Simulation summary

| formula | symmetry | system | theory | remark | result |
|---|---|---|---|---|---|
| MgTl | R-3m | (0001) surface | RPBE | relaxed again to a volume 9% larger than its try's | chlorine adsorption energy calculated with the RPBE functional -0.52 eV |
| τ-Ni21Sn2B6 (111) surface | - | - | RPBE | - | chlorine adsorption energy calculated with the RPBE functional -1.08 eV; ΔE_ads(OH) at the RPBE level -0.38 eV; ΔE_Cl* − ΔE_OH* from RPBE -0.71 eV |
| hexagonal Ti5Sn3 (0001) surface | No. 193 | - | RPBE | - | chlorine adsorption energy calculated with the RPBE functional -2.15 eV; ΔE_ads(OH) at the RPBE level -1.98 eV; ΔE_Cl* − ΔE_OH* from RPBE -0.17 eV |
| hexagonal Ti3V2Sn3 (0001) surface | No. 193 | - | RPBE | - | chlorine adsorption energy calculated with the RPBE functional -2.07 eV; ΔE_ads(OH) at the RPBE level -1.87 eV; ΔE_Cl* − ΔE_OH* from RPBE -0.19 eV |